Computed values

- Ga$_{5}$N$_{2}$PSbAs [Cm]: PBE formation energy referenced to the Cm phases of Ga$_{5}$N$_{2}$PAs$_{2}$ and Ga$_{5}$N$_{2}$PSb$_{2}$ -3.526 meV atom⁻¹